{"compound": "tetragonal AgCuGaAlTe₄", "space_group": "I4̄", "method": "QSGW", "E_g^dir (QSGW) [eV]": 2.00}
{"compound": "cubic BaPd₄Ge₁₂", "space_group": "Im3̄", "method": "PBEsol", "mean atomic volume [A^3/atom]": 19}
{"compound": "KBa2MgMn4As5", "space_group": "P4mm", "method": "HSE06", "calculated minimum direct energy gap [eV]": 1.13}
{"compound": "CaO2", "space_group": "C2/c", "system": "(10-1) surface", "method": "r2SCAN+rVV10", "ionisation energy [eV]": 5.1}
{"compound": "rhombohedral TiNbC₂", "space_group": "R3̄m", "method": "r2SCAN", "mean atomic volume [A^3/atom]": 11}
{"compound": "tetragonal Pr₈CoV₃O₁₆(AsO₄)₄", "space_group": "I4̄2m", "method": "r2SCAN", "remark": "4f moments left out", "magnetic moment per atom [μB/atom]": 0.0}
{"compound": "Zr3Zn17", "space_group": "Im-3", "method": "r2SCAN", "magnetic moment per atom [μB/atom]": 0.0}
{"compound": "rhombohedral Hf₃Zr₃W₄N₆S₈Br₄F₂", "space_group": "R3", "method": "r2SCAN", "signed distance to the hull of all other phases (positive above) [meV per atom]": 21}